First-principles data

With PBEsol+D4, we obtain for Li<sub>4</sub>Na<sub>2</sub>PSb (No. 25) (remark: doubtful: it relaxed to a cell whose proportions differ from the given one's by over 8%) a CBM effective mass of 0.30 m0.